HSE06 (relaxed in HSE06) predicts that H_i in a-Ga-Zn-O (Ga:Zn = 1:1) (sample #1, 162 atoms) (remark: a learned potential made the glass; not checked against measurements; the RPA puts such levels lower in energy) has a transition level below conduction band (+1/-1, between each charge's most stable site, counting only the hydride at -1) of -0.10 eV and a transition level below conduction band (+1/-1, between each charge's most stable site) of -0.10 eV.
PBEsol + Boltzmann transport with a constant mean free path gives Sn3Ti2 (Cmce, no. 64) (r2SCAN-optimized geometry with lattice parameters a < c < b) (remark: the same calculation in r2SCAN missed its lab check; the mean Hall coefficient's sign depends on the scattering that is assumed; so anisotropic that a polycrystal's value can lie far from the mean) an ordinary weak-field Hall coefficient at 295 K (negative if electron-like) (field along a) of 10.0 ×10⁻¹⁰ m³/C, an ordinary weak-field Hall coefficient at 295 K (negative if electron-like) (field along b) of 3.62 ×10⁻¹⁰ m³/C, an ordinary weak-field Hall coefficient at 295 K (negative if electron-like) (field along c) of -3.79 ×10⁻¹⁰ m³/C and an ordinary weak-field Hall coefficient at 295 K (negative if electron-like) (averaged over directions) of 3.27 ×10⁻¹⁰ m³/C.
r²SCAN+rVV10 predicts that the reaction Hf(NMe2)4 → Hf(NMe2)3* + NMe2* (Hf(NMe2)4 = tetrakis(dimethylamido)hafnium) at a full inhibitor layer of 1,2,4-triazole (bound by triazole → C2H3N3*; 3.8 per nm²), less one molecule per cell, on bare Ru(0001) (1.57 nm² cell) (remark: the inhibitors move aside, over an unknown barrier) has a Bader charge of the reacting Ru atom at the transition state of 0.24 e, a Bader charge of the reacting Hf atom at the transition state of 2.51 e and a Bader charge of the reacting N atom at the transition state of -1.11 e.
r²SCAN+rVV10 on rescaled rev-vdW-DF2 geometries predicts that one iodine atom incorporated on the ruthenium sublattice of RuAl at 2.1 Å below the Al/Ru-terminated (110) face (remark: the same calculation in rev-vdW-DF2 missed its lab check on pure metals; the slab may have a lower magnetic state) has a substitution energy (I taken from gaseous HI minus ½ H2, Ru returned to solid Ru) of 3.50 eV and a segregation energy (from the like site 4.2 Å deep, negative if this site is favored) of -0.59 eV.
rev-vdW-DF2 predicts that the band of the O-H stretch of hydrogen-bonded OH bonded to Si (the higher in wavenumber of 2 such; one mode per cell) at the reacting site after the step O-SiH2I* + H2O → O-SiH2(OH)* + HI (earlier: SiH2I2 binds at O-H and loses I as HI) on (101) surface of α-cristobalite SiO2 with 4.9 Q³ silanols/nm² (cell area 1.6 nm²) (remark: the product may have lower forms) has a mean length of the stretching bonds of 0.985 Å.
vdW-DF2 gives H2 on unpassivated, bare W(110) (associative (non-dissociative) adsorption at 0.88 nm⁻²) (remark: the same calculation in r2SCAN+rVV10 missed its lab check; partly dissociated, with a bond stretched by over 18%; at best metastable, as a reacted form is lower in r2SCAN+rVV10) an adsorption energy (negative if bound) of -0.11 eV.
ωB97M-V/SMD//B3LYP-D4 with no outer waters predicts that the aqueous conversion of [Ga(S2O3)(H2O)5]⁺ (octahedral, singlet, ligand bound by 1 S) to [Ga(S2O3)(H2O)4]⁺ (octahedral, singlet, ligand bound by 1 S and 1 sulfuryl O) (balanced by liquid water; ligand, in any protonation state: thiosulfate) (remark: not checked against measurements) has a standard Gibbs energy change at 25 °C of 3.3 kJ/mol.
rev-vdW-DF2 gives Ti(C2H5)F3 adsorbed on Al-terminated γ-TiAl(110) (remark: this method missed its lab check) a formation energy (against Ti(s), CH4(g), HF(g) and H2(g)) of -5.28 eV.
PW6B95-D3(BJ)//ωB97X-D3(BJ) gives the product complex of the gas-phase silylation Sc(MeCp)3 + SiH4 → Sc(MeCp)2(SiH3) + MeCpH (singlet; MeCpH: 1-methylcyclopentadiene) (remark: not checked against measurements) an enthalpy at 298 K relative to the separated reactants of 49.9 kJ/mol.
scalar-relativistic MP2 gives the Xe–Au pair (neutral atoms, isolated) (lowest electronic state found, head-on collision, vs. center-of-mass energy) (remark: not checked against measurements) a distance of closest approach (at 1 eV) of 2.300 Å, a distance of closest approach (at 3 eV) of 2.087 Å, a distance of closest approach (at 10 eV) of 1.828 Å, a distance of closest approach (at 30 eV) of 1.575 Å, a distance of closest approach (at 100 eV) of 1.290 Å and a distance of closest approach (at 300 eV) of 1.041 Å.
PBEsol gives the polar Pca2₁ phase of ZrO2 with 3.12 cat.% Ca and compensating vacancies on 1.56% of O sites ((001) film with εxx = εyy = -3% in the film plane, one quasirandom Zr31CaO63 supercell, monodomain, index 1 for the long axis, index 3 for the polarization direction relative to fluorite) (remark: not checked against measurements) a piezoelectric constant e31 of -0.13 C/m², a piezoelectric constant e32 of -2.12 C/m², a piezoelectric constant e15 of 0.07 C/m² and a piezoelectric constant e24 of 0.91 C/m².
r2SCAN predicts that a Zn atom (bonded to 4 O; 2.22 Å from the defect) at an O vacancy (charge +2; the missing O was bonded to 1 Ga and 3 Zn; nearest metals Zn at 2.1 Å, Zn at 2.2 Å, Zn at 2.3 Å, Ga at 2.4 Å and Zn at 3.5 Å) in amorphous oxide of Ga and Zn in the atomic ratio 1:5 (remark: such values missed their lab check; a learned potential made the glass; includes a lasting rearrangement of the glass) has a quadrupole coupling C_Q of ⁶⁷Zn of 34.0 MHz and a field-gradient asymmetry η of 0.32.